rock-salt scandium nitride, (001) in-plane biaxial strain of +0.8% | DFT (PBEsol) | density of states within about 0.2 eV of the Fermi level 0.030 states/eV per atom | energy relative to the unstrained cell 1.935 meV/atom | mean in-plane stress, positive in tension 3.645 GPa
alpha-silicon nitride, (0001) in-plane biaxial strain of +1% | GFN1-xTB (tight binding) | mean electron effective mass 0.85 electron masses [measured: Si3N4 (amorphous): electron mass 0.5 m_e (film, approximate value)]